First-principles data

* La3RuGe2 (space group Pnma): DFT-r2SCAN volume 26.6 Å3/atom